Computed values

Compound; Space group; System; Method; E_vac − EF [eV]
Pd4AgO8; C2/m; (110) surface, 10.4 Å film; DFT (PBEsol); 6.46
NiI3; R-3; sheet, 1 layer; rVV10; 5.65
Mg3ZnAl; C2/m, #12; (001) slab, 8.3-Å-thick slab; hybrid DFT (HSE06); 3.89
La2NiAu2; C2/m; (010) surface, 8.0 Å film; DFT (r2SCAN); 3.20